Within r2SCAN+rVV10, CuS₂Ti (P6₃mc) is found to have a volumetric mass density of 4.49 g cm⁻³, an energy relative to the most stable decomposition products of 78 meV atom⁻¹, an atomisation energy per atom of 4.93 eV atom⁻¹ and a N(EF) of 0.53 per eV per atom.

Within DFT (PBEsol), MoAlB MAB phase (Cmcm) is found to have a magnetic moment per atom of 0.00 Bohr magnetons per atom.